Relaxed structures from a DFT study of Ge on In's site at the P core of the 30° Shockley partial in InP (F-43m)

They can include metastable forms and reference structures, such as a clean host or a free molecule. Learned potentials proposed many of the starting structures, and made any amorphous part.

The defect in the dipole's cell (GeIn287P288, charge -1), relaxed in r2SCAN:
576
Lattice="22.3452 -20.4671 0.9988 21.172 20.4671 -0.9253 0 0 16.707" pbc="T T T"
P 13.007 9.788 -0.408
In 29.95 10.643 -0.361
In 27.558 7.234 -0.255
In 15.436 10.629 -0.275
P 17.894 6.381 -0.229
P 25.15 6.378 -0.195
In 20.314 7.223 -0.192
P 20.285 9.779 -0.205
P 27.535 9.79 -0.248
In 22.7 10.626 -0.199
P 15.467 13.191 -0.248
P 22.697 13.183 -0.159
In 17.891 14.042 -0.169
In 25.107 14.031 -0.189
In 25.223 3.823 -0.137
P 17.965 16.6 -0.075
P 25.128 16.588 -0.106
In 20.39 17.468 -0.051
In 15.845 0.421 0.027
In 22.941 0.414 0.019
P 13.515 -0.52 0.133
In 27.998 -2.978 0.231
In 13.565 -3.094 0.251
P 32.977 -3.74 0.367
In 32.95 -6.32 0.482
P 11.25 -4.144 0.475
P 8.751 -7.285 0.645
In 6.347 -3.01 0.76
In 35.418 -2.925 0.849
P 6.395 -0.444 0.874
In 4.064 0.467 0.998
P 42.964 -0.44 1.103
In 40.57 0.426 1.168
P 4.41 3.003 1.246
P 35.62 -0.394 1.279
In 6.865 3.826 1.306
P 6.924 6.385 1.418
In 35.924 3.899 1.515
P 35.963 6.449 1.548
P 9.975 -0.644 1.635
In 9.362 7.203 1.614
Ge 10.496 -6.036 1.702
P 11.896 2.911 1.715
P 33.522 3.13 1.687
In 31.149 7.295 1.702
P 31.128 9.836 1.736
In 11.796 10.672 1.662
In 14.303 3.819 1.84
P 14.245 6.379 1.76
P 28.764 6.389 1.828
In 16.67 7.225 1.849
P 16.654 9.784 1.824
In 26.312 10.623 1.844
P 19.183 2.971 1.95
In 28.828 3.83 1.887
P 21.524 6.373 1.903
In 23.937 7.22 1.894
P 23.902 9.774 1.887
In 19.076 10.631 1.882
P 19.091 13.189 1.923
P 26.259 13.175 1.905
In 21.507 14.042 1.941
P 31.265 -0.452 1.977
P 26.429 2.97 1.956
In 21.596 3.818 1.966
P 21.565 16.601 2.035
In 23.979 17.464 2.01
P 24.176 -0.442 2.106
In 12.246 0.392 2.133
In 19.343 0.42 2.128
In 26.576 0.416 2.069
In 21.936 -16.619 2.248
P 16.944 -0.433 2.178
P 19.53 -17.482 2.295
P 22.006 -14.061 2.33
In 24.421 -13.211 2.338
P 19.576 -7.236 2.344
In 21.987 -6.395 2.332
P 21.93 -3.839 2.257
In 17.093 -2.989 2.289
In 24.342 -2.994 2.265
In 33.51 0.664 2.331
In 17.195 -13.187 2.39
P 24.445 -10.651 2.366
P 17.199 -10.635 2.416
In 19.604 -9.791 2.367
In 26.865 -9.808 2.413
P 26.857 -7.248 2.38
In 14.733 -6.408 2.373
P 14.701 -3.85 2.4
P 29.234 -3.838 2.353
In 31.653 -2.948 2.391
In 12.367 -9.807 2.51
In 29.279 -6.395 2.457
In 9.979 -3.131 2.478
P 31.729 -10.687 2.558
P 12.33 -7.254 2.59
P 34.164 -7.219 2.598
In 7.485 -6.449 2.728
In 36.599 -6.399 2.828
P 7.546 -3.882 2.796
In 7.834 0.424 2.801
P 36.659 -3.84 2.92
In 39.106 -3.007 3.02
P 2.978 -0.441 3.106
P 39.371 -0.458 3.237
In 0.59 0.434 3.164
In 36.98 0.379 3.348
P 8.136 2.928 3.382
P 37.097 2.963 3.566
In 10.595 3.717 3.741
P 10.587 6.305 3.724
In 34.77 7.292 3.654
In 32.382 3.992 3.804
P 32.346 6.518 3.794
In 13.002 7.21 3.831
P 13.007 9.785 3.77
In 29.924 10.67 3.839
In 27.558 7.238 3.918
P 27.523 9.791 3.924
In 15.432 10.635 3.902
P 15.456 13.199 3.929
P 15.528 2.968 3.967
P 30.037 2.97 3.963
In 17.954 3.814 4.024
In 25.218 3.822 4.037
P 17.889 6.372 3.95
P 25.152 6.377 3.98
In 20.309 7.22 3.987
P 20.286 9.778 3.972
In 22.702 10.63 3.979
P 22.698 13.19 4.027
In 17.881 14.041 4.014
In 25.104 14.051 4.006
In 30.124 0.391 4.105
P 22.815 2.968 4.061
P 17.944 16.599 4.116
P 25.182 16.614 4.076
In 20.365 17.463 4.132
P 27.734 -0.451 4.195
P 20.58 -0.441 4.202
In 15.66 0.42 4.23
In 22.974 0.416 4.185
P 23.132 -17.474 4.335
In 25.553 -16.613 4.341
In 20.715 -2.995 4.339
In 18.317 -16.626 4.392
P 25.63 -14.055 4.431
In 20.794 -13.208 4.423
P 23.207 -7.244 4.427
In 18.352 -6.401 4.431
P 18.315 -3.844 4.371
P 25.565 -3.847 4.373
In 27.984 -2.993 4.416
P 13.224 -0.437 4.364
P 18.387 -14.064 4.465
In 28.055 -13.211 4.498
P 20.811 -10.648 4.453
P 28.093 -10.648 4.512
In 15.988 -9.791 4.509
In 23.224 -9.801 4.45
P 15.943 -7.241 4.479
In 25.625 -6.403 4.456
P 32.992 -3.728 4.541
In 13.469 -2.992 4.476
P 13.583 -10.631 4.595
In 30.52 -9.797 4.626
P 30.535 -7.223 4.564
In 11.114 -6.357 4.71
In 32.954 -6.312 4.657
P 11.058 -3.754 4.722
P 8.713 -7.253 4.816
In 6.428 -2.998 4.913
In 35.459 -2.967 5.02
P 6.741 -0.436 5.001
In 4.298 0.426 5.141
In 33.597 0.657 5.129
P 42.884 -0.444 5.294
In 40.494 0.429 5.371
P 4.446 2.983 5.413
P 35.843 -0.469 5.482
In 6.885 3.816 5.464
P 6.934 6.38 5.582
In 35.952 3.904 5.671
P 35.974 6.452 5.729
In 9.367 7.203 5.782
In 11.796 10.674 5.837
P 11.841 2.881 5.924
P 33.566 3.106 5.861
P 14.23 6.357 5.943
In 31.142 7.302 5.901
P 31.128 9.842 5.915
In 14.273 3.79 6.03
In 28.816 3.834 6.03
P 28.758 6.392 6.002
In 16.658 7.213 6.025
P 16.649 9.775 5.997
In 26.313 10.622 6.022
P 19.191 2.972 6.124
P 26.419 2.969 6.13
In 21.603 3.819 6.142
P 21.528 6.374 6.079
In 23.941 7.22 6.068
P 23.903 9.775 6.064
In 19.072 10.624 6.058
P 19.089 13.183 6.098
P 26.29 13.176 6.078
In 21.502 14.043 6.121
P 31.472 -0.38 6.18
P 21.57 16.602 6.202
In 23.98 17.477 6.171
P 16.968 -0.44 6.277
P 24.149 -0.447 6.298
In 19.361 0.421 6.264
In 26.539 0.416 6.269
In 21.922 -16.615 6.427
P 21.924 -3.841 6.442
In 17.101 -2.995 6.449
In 24.336 -2.997 6.447
P 19.512 -17.48 6.471
P 22 -14.057 6.507
In 24.414 -13.2 6.515
P 24.447 -10.642 6.541
In 19.605 -9.792 6.545
P 19.573 -7.237 6.524
In 21.985 -6.397 6.509
P 14.712 -3.862 6.53
P 29.262 -3.815 6.526
In 17.204 -13.184 6.565
P 17.197 -10.631 6.594
In 26.869 -9.798 6.592
P 26.867 -7.237 6.555
In 14.752 -6.419 6.589
In 29.291 -6.378 6.632
In 31.683 -2.904 6.567
In 12.102 0.392 6.562
P 31.73 -10.688 6.732
In 12.376 -9.82 6.699
P 12.357 -7.277 6.738
P 34.162 -7.219 6.775
In 7.523 -6.456 6.922
In 9.927 -3.098 6.934
In 36.596 -6.402 7.018
P 7.525 -3.904 7.005
P 36.647 -3.844 7.127
In 39.086 -2.992 7.21
P 3.007 -0.426 7.195
In 7.682 0.445 7.236
In 0.612 0.436 7.281
P 39.311 -0.44 7.462
In 36.92 0.46 7.603
P 8.091 2.967 7.582
P 9.931 -0.626 7.756
P 37.097 3.015 7.758
In 34.765 7.284 7.838
In 10.562 3.741 7.941
P 10.577 6.321 7.904
P 13.007 9.789 7.946
In 32.367 3.908 7.953
P 32.355 6.459 7.961
In 12.998 7.215 8.008
In 29.917 10.645 8.021
P 15.556 2.972 8.139
P 30 3.002 8.129
P 17.896 6.386 8.125
In 27.553 7.223 8.101
P 20.286 9.781 8.15
P 27.517 9.778 8.103
In 15.436 10.63 8.079
P 15.466 13.192 8.107
In 30.18 0.456 8.209
P 22.814 2.966 8.243
In 17.968 3.832 8.195
In 25.221 3.819 8.218
P 25.146 6.374 8.159
In 20.316 7.225 8.162
In 22.701 10.628 8.157
P 22.699 13.185 8.203
In 17.89 14.042 8.189
In 25.108 14.035 8.178
P 27.786 -0.434 8.341
P 17.964 16.6 8.28
P 25.13 16.591 8.251
In 20.388 17.469 8.306
P 20.536 -0.434 8.389
In 15.857 0.435 8.384
In 22.94 0.412 8.374
P 23.138 -17.474 8.5
In 25.561 -16.615 8.5
P 25.58 -3.839 8.546
In 20.701 -2.988 8.518
P 13.521 -0.487 8.491
In 18.329 -16.616 8.578
P 18.392 -14.057 8.644
P 25.633 -14.057 8.596
In 20.798 -13.204 8.603
P 20.818 -10.646 8.629
In 23.229 -9.798 8.628
P 23.214 -7.241 8.601
In 18.363 -6.394 8.617
In 25.632 -6.396 8.63
P 18.297 -3.835 8.553
In 13.549 -3.047 8.646
In 27.998 -2.979 8.584
In 28.061 -13.222 8.666
P 28.093 -10.656 8.687
In 15.985 -9.795 8.694
P 15.959 -7.239 8.681
P 30.53 -7.229 8.741
P 32.977 -3.74 8.72
P 13.577 -10.631 8.793
In 30.519 -9.803 8.801
In 32.95 -6.32 8.835
In 11.181 -6.571 8.876
P 11.225 -4.053 8.86
P 8.737 -7.281 8.988
In 6.351 -3.01 9.101
In 35.418 -2.925 9.202
P 6.396 -0.443 9.233
In 4.063 0.467 9.354
P 42.964 -0.44 9.458
In 40.57 0.426 9.521
P 35.621 -0.394 9.631
P 4.408 3.004 9.601
In 6.861 3.832 9.662
P 6.923 6.389 9.774
In 35.926 3.897 9.872
P 35.966 6.446 9.916
P 9.977 -0.644 9.998
P 33.523 3.128 10.041
In 9.361 7.204 9.969
In 11.796 10.672 10.016
P 11.893 2.918 10.07
P 14.246 6.381 10.115
In 31.152 7.298 10.058
P 31.139 9.84 10.091
In 14.303 3.822 10.195
In 28.83 3.831 10.242
P 28.767 6.39 10.183
In 16.671 7.226 10.204
In 23.941 7.225 10.249
P 16.656 9.785 10.178
P 23.909 9.781 10.242
In 19.077 10.632 10.238
In 26.321 10.63 10.201
P 26.317 13.186 10.247
P 31.265 -0.451 10.331
P 19.185 2.974 10.304
P 26.431 2.971 10.31
In 21.598 3.821 10.32
P 21.528 6.377 10.257
P 19.094 13.191 10.28
In 21.512 14.043 10.302
In 26.578 0.417 10.422
P 21.567 16.602 10.39
In 23.981 17.466 10.366
P 16.947 -0.432 10.534
P 24.178 -0.441 10.459
In 12.247 0.404 10.498
In 19.346 0.422 10.483
P 19.529 -17.481 10.648
In 21.936 -16.618 10.602
P 21.935 -3.838 10.608
In 17.097 -2.989 10.647
In 24.346 -2.993 10.618
P 22.006 -14.06 10.683
In 17.198 -13.191 10.744
In 24.421 -13.21 10.691
P 24.445 -10.651 10.719
In 19.608 -9.794 10.72
P 19.587 -7.238 10.7
P 26.857 -7.248 10.732
In 21.995 -6.394 10.684
P 29.234 -3.838 10.707
In 31.653 -2.948 10.745
In 33.511 0.663 10.685
P 17.205 -10.64 10.768
In 26.865 -9.808 10.766
In 14.755 -6.419 10.79
In 29.279 -6.395 10.809
P 14.709 -3.856 10.758
P 31.728 -10.687 10.912
In 12.391 -9.812 10.923
In 9.974 -3.115 10.853
P 12.363 -7.269 10.987
P 34.163 -7.219 10.952
In 7.555 -6.439 11.094
P 7.562 -3.885 11.138
In 36.597 -6.398 11.182
In 7.831 0.424 11.162
P 36.658 -3.839 11.274
In 39.105 -3.007 11.374
P 2.976 -0.44 11.462
In 0.588 0.435 11.519
P 39.371 -0.458 11.591
In 36.981 0.377 11.701
P 8.136 2.927 11.733
P 37.099 2.96 11.921
In 34.772 7.301 12.023
In 10.595 3.718 12.1
P 10.586 6.306 12.079
P 32.35 6.517 12.146
P 13.007 9.785 12.124
In 32.384 3.993 12.157
In 13.002 7.21 12.186
In 29.938 10.67 12.2
P 15.528 2.966 12.32
P 30.039 2.972 12.318
P 17.89 6.373 12.304
P 25.158 6.382 12.334
In 20.311 7.222 12.341
In 27.565 7.243 12.275
P 20.291 9.78 12.326
P 27.533 9.797 12.279
In 15.432 10.636 12.256
In 22.708 10.633 12.335
P 15.455 13.199 12.283
P 22.819 2.972 12.416
In 17.954 3.815 12.378
In 25.221 3.826 12.391
P 22.726 13.193 12.377
In 17.88 14.041 12.367
In 25.143 14.047 12.356
P 25.195 16.611 12.425
P 27.735 -0.45 12.549
In 22.977 0.42 12.539
In 30.124 0.394 12.459
P 17.943 16.599 12.469
In 20.365 17.464 12.485
P 20.585 -0.438 12.557
In 15.66 0.418 12.587
P 23.131 -17.473 12.689
In 18.317 -16.625 12.746
In 25.553 -16.613 12.696
P 18.33 -3.843 12.72
P 25.567 -3.846 12.727
In 20.725 -2.991 12.691
P 13.225 -0.443 12.719
P 18.389 -14.064 12.821
P 25.629 -14.055 12.785
In 20.795 -13.207 12.777
P 20.813 -10.648 12.808
In 23.225 -9.8 12.804
P 23.211 -7.243 12.781
In 18.373 -6.399 12.793
In 25.629 -6.402 12.81
In 13.474 -2.999 12.835
In 27.985 -2.992 12.769
In 28.055 -13.211 12.854
P 28.092 -10.648 12.867
In 15.994 -9.795 12.863
P 15.981 -7.249 12.859
P 30.533 -7.223 12.918
P 32.991 -3.729 12.895
P 13.594 -10.629 12.995
In 30.519 -9.797 12.98
In 32.953 -6.312 13.011
P 11.067 -3.801 13.044
In 11.216 -6.417 13.145
P 8.779 -7.248 13.152
In 6.443 -3.006 13.27
In 35.458 -2.967 13.374
P 6.74 -0.444 13.354
In 4.298 0.425 13.496
In 33.596 0.657 13.484
P 42.882 -0.443 13.648
In 40.493 0.43 13.725
P 35.843 -0.47 13.836
P 4.448 2.981 13.767
In 6.889 3.809 13.823
P 6.935 6.375 13.937
In 35.953 3.901 14.026
P 35.979 6.446 14.087
In 9.366 7.203 14.137
P 33.566 3.106 14.215
In 11.795 10.674 14.191
P 11.841 2.873 14.279
P 14.23 6.354 14.296
In 31.157 7.322 14.251
P 31.175 9.856 14.256
In 14.271 3.786 14.383
In 28.82 3.845 14.384
P 21.531 6.377 14.432
P 28.77 6.404 14.357
In 16.657 7.212 14.378
In 23.944 7.224 14.422
P 16.65 9.774 14.35
P 23.912 9.78 14.419
In 19.072 10.624 14.411
In 26.325 10.626 14.379
P 19.094 13.183 14.448
P 26.331 13.18 14.433
P 31.472 -0.38 14.533
P 19.193 2.974 14.478
P 26.424 2.975 14.483
In 21.604 3.821 14.496
In 21.509 14.042 14.465
In 23.986 17.475 14.519
P 16.971 -0.444 14.63
In 19.361 0.422 14.618
In 26.542 0.421 14.623
P 21.574 16.601 14.551
P 24.152 -0.444 14.652
P 19.512 -17.479 14.826
In 21.922 -16.615 14.781
P 21.929 -3.838 14.797
In 17.106 -3.002 14.794
In 24.339 -2.994 14.801
P 22 -14.057 14.862
In 17.206 -13.18 14.921
In 24.413 -13.199 14.87
P 24.446 -10.641 14.896
In 19.604 -9.792 14.901
In 26.868 -9.798 14.946
P 19.588 -7.237 14.884
P 26.867 -7.237 14.911
In 14.645 -6.474 14.91
In 21.994 -6.394 14.866
P 14.739 -3.895 14.856
P 29.261 -3.815 14.88
In 31.682 -2.904 14.921
In 12.098 0.379 14.916
P 17.2 -10.63 14.955
In 12.386 -9.631 15.049
In 29.29 -6.378 14.986
P 31.73 -10.688 15.086
P 34.161 -7.219 15.128
P 12.259 -7.132 15.312
In 7.578 -6.455 15.257
In 9.941 -3.161 15.273
In 36.595 -6.402 15.372
P 7.524 -3.908 15.366
P 36.647 -3.845 15.481
P 3.006 -0.428 15.547
In 39.086 -2.992 15.563
In 0.612 0.435 15.634
In 7.699 0.425 15.585
P 39.311 -0.44 15.815
P 8.098 2.952 15.937
In 36.919 0.458 15.958
P 9.939 -0.672 16.101
P 37.098 3.012 16.113
In 34.76 7.304 16.178
In 10.566 3.738 16.295
In 32.367 3.913 16.305
P 10.577 6.319 16.258
P 32.355 6.463 16.314
In 12.998 7.214 16.361
P 15.552 2.962 16.492
P 30.001 3.004 16.482
In 17.964 3.827 16.548
In 30.18 0.458 16.562
P 22.816 2.968 16.596
P 20.537 -0.433 16.742
P 27.787 -0.433 16.695
P 23.139 -17.475 16.853
In 18.328 -16.614 16.933
In 25.562 -16.616 16.853
P 25.633 -14.058 16.95
P 18.298 -3.834 16.906
P 25.579 -3.838 16.902
In 20.7 -2.987 16.872
P 18.392 -14.056 17.001
In 20.797 -13.203 16.959
In 28.062 -13.224 17.019
P 28.093 -10.658 17.041
P 20.817 -10.645 16.985
In 23.229 -9.797 16.983
P 15.954 -7.232 16.996
P 23.216 -7.24 16.96
In 18.352 -6.394 16.962
In 25.633 -6.395 16.987
P 13.567 -10.616 17.109
In 15.974 -9.783 17.05
P 30.53 -7.229 17.095
In 30.518 -9.803 17.155
